## Mg5Zn3Ta4O18 [P3]
r2SCAN results
E_f: -2.8 eV atom⁻¹